First-principles data

pristine tantalum (110) substrate, surface Ta atom (bonded to H and 10 Ta, and to Br of the adsorbate; 0.1 Å above the adsorbate-free surface's top heavy atom) beside reacted HBr (split into Br (on Ta) and H (on Ta)), coverage = 0.81/nm2 by PBEsol ΔSCF on r2SCAN+rVV10 geometries (remark: other products may be lower) => Ta 4f7/2 BE (vs. E_F, one-point calibration to experiment) 22.16 eV, XPS chemical shift of Ta 4f7/2 from the substrate component 0.60 eV
distorted cubic TaN(100) without adsorbates, surface Ta atom (bonded to H and 5 N; 0.6 Å below the adsorbate-free surface's top heavy atom; one of 3 alike) beside intact adsorbed SiH3(NiPr2), coverage = 0.65/nm2 by r2SCAN ΔSCF on r2SCAN+rVV10 geometries (remark: its lab check passed, but had no case like this; the thin slab distorts; the surface is metastable, as it has a lower form; the slab is probably too thin, so it may be 0.4 eV off; its calibration, in a metal, may not carry over; at best metastable, as a reacted form is lower) => Ta 4f7/2 BE (vs. E_F, one-point calibration to experiment) 23.75 eV